Simulation summary

NiAs-type BiNi (-2% uniaxial strain parallel to [0001]) was studied in r²SCAN, where its mean ε_trans equals 0.744 %.
Within GGA-PBE, Ti3WCN3 in P3m1 (+1.5% uniaxial strain parallel to [11-20]) is found to have a mean ε_trans of -0.288 %.
FeAgC2O6 in R-3 (-1% uniaxial strain parallel to [0001]) was studied in GGA-PBE (remark: not the ground state), where its mean ε_trans equals 0.206 %.
Ba3HfSn2O9 in P4/mmm (-1% uniaxial strain along [110]) was studied in GGA-PBEsol, where its mean ε_trans equals 0.250 %.
KSrCO3F in P-6m2 (+3% uniaxial strain along [0001]) was studied in GGA-PBEsol, where its mean ε_trans equals -0.413 %.
Al8AsP3Sb4 in R3m (+3% uniaxial strain parallel to [11-20]) was studied in GGA-PBEsol, where its mean ε_trans equals -0.781 %.
Within GGA-PBE, TlInClBr in P4mm (+2% uniaxial strain along [001]) is found to have a mean ε_trans of -0.136 %.
Within PBE+D3(BJ), BiSbTe3 in R3m (+0.75% uniaxial strain parallel to [11-20]) is found to have a mean ε_trans of -0.265 %.
21R-SiC in R3m (+0.75% uniaxial strain along [0001]) was studied in GGA-PBE, where its mean ε_trans equals -0.062 %.
Within GGA-PBE, TiZrBa2O6 in P4/mmm (+1% uniaxial strain parallel to [110]) is found to have a mean ε_trans of -0.230 %.
Cd5SeTe4 in I4/mmm (+2% uniaxial strain parallel to [110]) was studied in GGA-PBEsol, where its mean ε_trans equals -0.486 %.
Within GGA-PBE, ZrBaS2 in R-3m (+2.25% uniaxial strain parallel to [1-100]) is found to have a mean ε_trans of -0.732 %.